A surface Si atom (bonded to 4 N, and to F of the adsorbate; 1.8 Å below the adsorbate-free surface's top heavy atom) beside reacted XeF2 (split into Xe (with no bond to the surface) and 2 × F (on Si)) on amorphous Si3N4 slab terminated by NH2 (4.3 nm⁻²) and NH (4.3 nm⁻²) (adsorbate coverage of 0.86 per nm²) was studied in r2SCAN on r2SCAN+rVV10 geometries (remark: one small patch, and a learned potential made the glass; the surface is metastable, as it has a lower form; other products may be lower), where its initial-state Bader charge of Si (no core hole) equals 3.11 e and its Bader charge on Si in the core-hole state, including the charge of the hole equals 3.01 e.
Within r2SCAN on r2SCAN+rVV10 geometries, a surface Si atom (bonded to 4 Ni and Si, and to C of the adsorbate; 0.2 Å above the adsorbate-free surface's top heavy atom) beside reacted AlEt3 (split into C4H10Al (on Ni) and C2H5 (on Si)) on bare Pnma-NiSi(010) (shortest cell edge along b) (adsorbate coverage of 0.89 per nm²) (remark: the thin slab distorts; the surface is metastable, as it has a lower form; other products may be lower) is found to have an initial-state Bader charge of Si (no core hole) of 0.93 e and a Bader charge on Si in the core-hole state, including the charge of the hole of -0.02 e.
Within r2SCAN on r2SCAN+rVV10 geometries, a surface Si atom (bonded to Cl and 2 Si, and to O of the adsorbate; 1.9 Å below the adsorbate-free surface's top heavy atom) beside reacted butanal (inserted into a surface Si-Si bond) on 2×1-reconstructed Si(100) slab with both atoms of every dimer singly Cl-terminated (adsorbate coverage of 0.85 per nm²) (remark: other products may be lower) is found to have an initial-state Bader charge of Si (no core hole) of 1.49 e and a Bader charge on Si in the core-hole state, including the charge of the hole of 0.64 e.
A Si atom (in C3H9Si; bonded to 3 C, and to O of the surface) of the adsorbed product of the step O-H* + SiMe3Cl → O-SiMe3* + HCl on α-cristobalite SiO2(101) with 4.9 single silanols per nm² (coverage 0.61 per nm²) was studied in r2SCAN on r2SCAN+rVV10 geometries (remark: the product may have lower forms), where its initial-state Bader charge of Si (no core hole) equals 2.91 e, its Bader charge on Si in the core-hole state, including the charge of the hole equals 2.19 e and its gain in QTAIM electron population of the adsorbate due to the core hole (exaggerates the charge transfer) equals 0.19.
Within r2SCAN on r2SCAN+rVV10 geometries, a surface Si atom (bonded to 2 Si and Ge, and to O of the adsorbate; 1.4 Å below the adsorbate-free surface's top heavy atom) beside reacted O2 (inserted into a surface Si-Si bond) on Si0.5Ge0.5(100)-(2×1), with one H on each dimer atom (coverage 0.82 per nm²) (remark: one random arrangement of the alloy; other products may be lower) is found to have an initial-state Bader charge of Si (no core hole) of 0.86 e and a Bader charge on Si in the core-hole state, including the charge of the hole of -0.09 e.
A complex of a C-site vacancy and B incorporated on the C sublattice in 4H-carborundum (4H structure, charge state +1, at the carbon site coordinated by 4 silicon atoms at 1.89 Å) was studied in DFT-r2SCAN, where its Bader charge on a single Si atom at 1.2 Å from the defect centre equals 2.10 e, its q_Bader(Si) for one atom at 2.5 Å from the defect center (3rd highest in value of 3 site types there) equals 2.21 e, its Bader charge of one Si atom 2.5 Å from the defect center (2nd highest of 3 distinct values at that distance) equals 2.34 e, its Bader charge of Si (mean over 2 atoms 2.5 Å from the defect's centre, the highest in value of 3 sorts there) equals 2.59 e, its average partial charge from Bader analysis of 2 carbon atoms 2.7 Å away from the defect center equals -2.70 e and its Si QTAIM charge (single atom, 3.3 Å from the defect centre, lower-valued of 2 site types there) equals 2.10 e.
A Si atom (in ClSi; bonded to Cl, and to 2 Ru of the surface) of reacted SiH2Cl2 (split into ClSi (on Ru), 2 × H (on Ru) and Cl (on Al and Ru)) on bare (110) face of RuAl (adsorbate coverage of 1.00 per nm²) was studied in r2SCAN on r2SCAN+rVV10 geometries (remark: other products may be lower), where its initial-state Bader charge of Si (no core hole) equals 1.20 e, its Bader charge on Si in the core-hole state, including the charge of the hole equals 0.23 e and its gain in QTAIM electron population of the adsorbate due to the core hole (exaggerates the charge transfer) equals 1.74.
Within r2SCAN on r2SCAN+rVV10 geometries, a surface Si atom (bonded to 4 Co and 2 Si, and to O of the adsorbate; 3.1 Å below the adsorbate-free surface's top heavy atom) beside reacted O3 (split into 2 × O (on Si) and O (on Co and Si)) on uncovered (111) face of CoSi2 with a terminal silicon–cobalt–silicon trilayer (adsorbate coverage of 0.91 per nm²) (remark: other products may be lower) is found to have an initial-state Bader charge of Si (no core hole) of 1.11 e and a Bader charge on Si in the core-hole state, including the charge of the hole of 0.19 e.
Within r2SCAN on r2SCAN+rVV10 geometries, a Si atom (in H7NSi3; bonded to 2 H and N, and to Ni of the surface) of reacted trisilylamine (split into H7NSi3 (on Al and Ni) and 2 × H (on Ni)) on bare (110) face of NiAl (adsorbate coverage of 1.08 per nm²) (remark: other products may be lower) is found to have an initial-state Bader charge of Si (no core hole) of 1.93 e, a Bader charge on Si in the core-hole state, including the charge of the hole of 1.17 e and a gain in QTAIM electron population of the adsorbate due to the core hole (exaggerates the charge transfer) of 1.03.
A Si atom (bonded to 3 C and Cl) of intact adsorbed SiMe3Cl on clean (111) surface of copper (adsorbate coverage of 1.14 per nm²) was studied in r2SCAN on r2SCAN+rVV10 geometries (remark: the hole is probably overscreened in this small cell), where its Bader charge on Si in the core-hole state, including the charge of the hole equals 1.81 e and its gain in QTAIM electron population of the adsorbate due to the core hole (exaggerates the charge transfer) equals 0.45.